{"formula": "scandium titanium nitride Sc2TiN3", "sg": "I4/mmm", "case": "(001) facet", "xc": "r²SCAN", "work function [eV]": 2.0}